Calculations on Ag at the Dy position in cubic Dy2O3 (lattice site of multiplicity 8 and Wyckoff letter a, bonded to 6 O, bond lengths averaging 2.28 Å) with r²SCAN with HSE06 band edges yield a highest stable charge q of 2 e and a lowest stable charge state of -2 e.
Calculations on Br on S's site in Ge4SeS3 [P-1] (an ordered alloy, on the 2i site with 3 Ge neighbours at a mean 2.44 Å) with DD-RSH-CAM (remark: this method missed its lab check) yield a highest stable charge q of 1 e and a lowest stable charge state of -1 e.
With DD-RSH-CAM, we obtain for Au in an interstitial position in hexagonal CdSe (remark: a lower state may be missing; a further charge may be stable; this method missed its lab check) a highest stable charge q of 1 e and a lowest stable charge state of 0.00 e.
With HSE, we obtain for Nb at the Ta position in LiNbO3-type LiTaO3 (remark: the carriers may be the host's own; a charge may not be stable; a further charge may be stable) a highest stable charge q of 3 e.
With DD-RSH-CAM, we obtain for Y at the Mg position in MgZn3Se4 [#215] (alloy with an ordered atomic arrangement) (remark: this method missed its lab check) a highest stable charge q of 1 e and a lowest stable charge state of 0.00 e.
Calculations on W at the Sb position in stibnite (Sb2S3) (Wyckoff position 4c, coordinated by 5 S at an average distance of 2.70 Å) with HSE yield a highest stable charge q of 3 e.
Calculations on Sr at the Ti position in tetragonal perovskite BaTiO3 with r²SCAN with HSE06 band edges (remark: the perfect host is probably unstable at 0 K; a further charge may be stable) yield a highest stable charge q of 0.00 e and a lowest stable charge state of -2 e.
With r²SCAN with HSE06 band edges, we obtain for Cu at the Ga position in luzonite-type Ga3AlAs4 (alloy with an ordered atomic arrangement) (remark: this method missed its lab check) a highest stable charge q of 0.00 e and a lowest stable charge state of -2 e.